Task: estimate the transition-state theory on optB88-vdW//r2SCAN+rVV10 result for the reaction [C5H7O2]* + Ta(NMe2)5 → NMe2* + [C5H7O2]Ta(NMe2)4* (Ta(NMe2)5 = pentakis(dimethylamido)tantalum) at a full inhibitor layer of acetylacetone (enol) (bound by Hacac → C5H7O2* + ½ H2; 2.7 per nm²), less one molecule per cell, on W (110), bare (supercell area 1.48 nm², p_gas = 10 Pa) (remark: not checked against measurements; from a constrained structure, not a true saddle; with estimated vibrations).
Answer: log k (base 10, k in s⁻¹) for the surface reaction from the adsorbed state at 250 °C -22.5

Q: What does transition-state theory on rev-vdW-DF2//r2SCAN+rVV10 give for the reaction Hf(NMe2)4 → HfC8H24N4(H)* (in which the surface's O-H bond parts, with what it took from the surface in brackets; Hf(NMe2)4 = tetrakis(dimethylamido)hafnium) at a full inhibitor layer of pivalic acid (bound by tBuCOOH + OH* → C5H9O2* + H2O; 3.3 per nm²), less one molecule per cell, on amorphous HfO2 with 6.7×10¹⁴ OH/cm² (supercell area 1.19 nm², p_gas = 10 Pa) (remark: not checked against measurements; an unconfirmed saddle; one patch of a glass that a learned potential made; with estimated vibrations)?
A: The log k (base 10, k in s⁻¹) for the surface reaction from the adsorbed state at 250 °C is 2.9.

Q: What does transition-state theory on optB88-vdW//r2SCAN+rVV10 give for the reaction Mo(NtBu)2(NMe2)2 → Mo(NtBu)(NMe2)2* + NtBu* (Mo(NtBu)2(NMe2)2 = bis(tert-butylimido)bis(dimethylamido)molybdenum) at a full inhibitor layer of butanethiol (bound by BuSH → C4H9S* + ½ H2; 5.9 per nm²) on Mo (110), bare (supercell area 1.54 nm², p_gas = 10 Pa) (remark: not checked against measurements; a surface atom is drawn up, over an unknown barrier; from a constrained structure, not a true saddle; the top may be a constrained point on the way into the layer; with estimated vibrations)?
A: The log k (base 10, k in s⁻¹) for the surface reaction from the adsorbed state at 250 °C is -73.0.

Q: What does transition-state theory on HSE06-D3(BJ)//r2SCAN+rVV10 give for the reaction O-H* + RuO4 → O-RuO3(OH)* at a full inhibitor layer of benzotriazole (bound by benzotriazole + OH* → C6H4N3* + H2O; 2.1 per nm²) on amorphous SiO2 with 4.1 OH per nm² (1.45 nm² cell, gas at 10 Pa) (remark: not checked against measurements; its electronic state is in doubt; one patch of a glass that a learned potential made; the slab has a lower form; with estimated vibrations)?
A: The log k (base 10, k in s⁻¹) for the surface reaction from the adsorbed state at 250 °C is -4.7.